| compound | case | theory | remark | IIR lost per cell (one line of equal height) [km/mol] |
|---|---|---|---|---|
| β-Si3N4(0001) functionalized with NH2 at 6.0/nm² and NH at 6.0/nm² | loss peak (mostly the C-H stretch of CH2 bonded to C and N) in the infrared difference spectrum (after less before, reacting groups only, field normal to the surface, 20 cm-1 line width) of the step N-Hf(NH2)(NEtMe)2* + NH3 → N-Hf(NH2)2(NEtMe)* + HNEtMe (earlier: Hf(NEtMe)4 binds at N-H and loses NEtMe as HNEtMe, then NH3 replaces the grafted group's NEtMe with NH2, releasing HNEtMe), 1.5 nm² cell | r2SCAN+rVV10 | not checked against measurements; the product may have lower forms | 9.6 |
| surface-hydroxylated α-Al2O3(0001) with bridge-bonded OH at an areal density of 15.3 nm⁻² | loss peak (mostly the O-H stretch of OH bonded to two Al; the higher in wavenumber of 2 such) in the infrared difference spectrum (after less before, reacting groups only, field normal to the surface, 20 cm-1 line width) of the step O-H* + Si(nPr)Cl3 → O-Si(nPr)Cl2* + HCl, 1.4 nm² cell | r2SCAN+rVV10 | not checked against measurements; the product may have lower forms | 36 |
| α-cristobalite SiO2(101) with 4.9 single silanols per nm² | loss peak (mostly the O-H stretch of OH bonded to Si) in the infrared difference spectrum (after less before, reacting groups only, field normal to the surface, 20 cm-1 line width) of the step Mg-O-H* + HfCl4 → Mg-O-HfCl3* + HCl (earlier: MgCp2 binds at O-H and loses Cp as CpH, then H2O replaces the grafted group's Cp with OH, releasing CpH), 1.6 nm² cell | r2SCAN+rVV10 | not checked against measurements; other bonds also changed, which the equation doesn't show; the product may have lower forms | 2.6 |